crystal	space group	theory	remark	formation energy [eV per atom]	measured
rhombohedral silicon monophosphide	R3m	RPA@r2SCAN	-	-0.17	SiP (Cmc21): formation enthalpy -62 kJ/mol (298 K, relative to white phosphorus)
W2SSe3	P-1	LDA	doubtful: it includes the strain energy of another functional's geometry	-0.58	-
Cu2ZnSiS4	Pmn21	r2SCAN+rVV10+SOC	doubtful: it includes the strain energy of another functional's geometry	-0.73	-
CaCu3B	P-6m2	r2SCAN	-	0.16	-
TiAl5	Cm	PBEsol	-	-0.17	-
orthorhombic OsBi2	Pnnm	PBEsol	-	0.43	-
hexagonal Mg2Ga	P-62m	PBEsol	-	-0.15	Mg2Ga (P-62c): formation enthalpy -35.1 kJ/mol (referred to solid Mg and solid Ga)
orthorhombic ordered Ta0.5Nb0.5N	Amm2	HSE06	-	-1.24	-
orthorhombic ZrMoSi4C6	Pmm2	r2SCAN	-	-0.10	-
trigonal ZrPtSe3Te	P3m1	rVV10	-	-0.81	-
SiGe4C	P3m1	r2SCAN	-	0.41	-
tetragonal BaTeSe2	P4mm	PBEsol	-	-1.07	-
orthorhombic Y2AgSn	Amm2	PBEsol	-	-0.58	-
In2AlAs3	C2221	rSCAN	doubtful: it includes the strain energy of another functional's geometry	-0.47	-
tetragonal ordered W0.625Mo0.375	P-4m2	r2SCAN+SOC	-	0.13	-
CdZn2SSe2	Cm	rev-vdW-DF2	-	-0.71	-
tetragonal SrMg2P2	I4/mmm	SCAN	-	-1.01	-
monoclinic ordered SnS0.4Te0.6	Cm	PET-OMat-S (machine-learned potential)	-	-0.33	-
tetragonal PtPd2Li	P4/mmm	HSE06	-	-0.37	-
orthorhombic Hf2ZrMoC4	Pmmm	PBEsol	-	-0.72	-
LiMgPdSn-type CrFeCoGe	-	RPA@PBEsol	doubtful: it includes the strain energy of another functional's geometry	-0.03	-
CdHg3Se3Te	Cm	MS-B86bl	doubtful: it includes the strain energy of another functional's geometry	-0.25	-
rhombohedral ScBi3Se6	R3m	LDA	doubtful: it includes the strain energy of another functional's geometry	-0.66	-
tetragonal LaGa6AlN8	P-42m	PET-OMAD-S (machine-learned potential)	-	-0.66	-
monoclinic ordered CuAlSe1.5S0.5	Pm	optPBE-vdW	-	-0.65	-
orthorhombic In2Ga3BP6	Pmm2	PET-MAD-S 1.6 (machine-learned potential)	-	-0.30	-
orthorhombic CuC4N3	Ima2	mBEEF	doubtful: it includes the strain energy of another functional's geometry	0.35	-
trigonal Ag2GeSTe2	P3m1	PET-OMat-S (machine-learned potential)	-	-0.04	-
tetragonal RbLi2F3	I4/mmm	LDA	-	-3.06	-
triclinic ordered Zr0.5Ti0.5VO4	P1	PBEsol	-	-2.81	-
tetragonal Ta2RhSi2	P4/mbm	PBEsol	-	-0.66	-
cubic YPt5	F-43m	HSE06	-	-0.74	-